First-principles data

Within r2SCAN+rVV10, monolayer antimonene on Ti2CCl2 is found to have an unrelaxed work of adhesion of 0.212 J/m², a sheet-to-surface distance of 3.637 Å, a work function Φ of the contact of 4.374 eV and a sheet-induced vacuum level shift of 0.078 eV.
Within HSE06, the F-43m CdS(100)/F-43m GaAs(100) heterojunction, lattice match 2 (remark: this method missed its lab check) is found to have an electron barrier from the substrate into the film of -0.40 eV.
Au(001) on LiYF4(112) (scheelite structure) was studied in r2SCAN+rVV10 (remark: this method failed a lab check: a work of adhesion's change between two substrates), where its ideal work of separation equals 0.42 J/m², its adhesion energy Wad (capped at twice the metal's surface energy) equals 0.42 J/m² and its contact angle equals 134 deg.
a crystalline Zr3WN4 electrode on amorphous ZrO2, with 4.5 interfacial O atoms per nm² was studied in r2SCAN (remark: a learned potential made the glass; this method failed its lab check), where its eWF equals 4.019 eV.
the P-3m1 SrMg2N2(10-11)/P6_3mc CdSe(11-20) interface was studied in r2SCAN+rVV10, where its ideal work of separation equals 0.58 J/m², its minimum atom–atom distance between film and substrate equals 2.31 Å and its potential step due to the interface dipole equals -1.87 eV.
Within r2SCAN, a NbSi3 electrode on amorphous HfO2 (remark: a learned potential made the glass) is found to have a Φm of the separated electrode of 4.654 eV and an unrelaxed W_sep of 1.647 J/m².
the Pt3Ga–O-terminated diamond(100) interface was studied in r2SCAN with HSE06 band edges (remark: this method failed its lab check), where its Schottky barrier height for electrons equals 3.78 eV and its Schottky barrier height for holes equals 1.52 eV.
the P6_3/mmc C(0001)/Fm-3m LaP(100) interface was studied in r2SCAN+rVV10, where its minimum atom–atom distance between film and substrate equals 3.69 Å and its potential step due to the interface dipole equals 0.41 eV.